Computed values

r2SCAN+rVV10 run on Ga2Se2S (space group Imm2) finished: formation energy = -0.73 eV per atom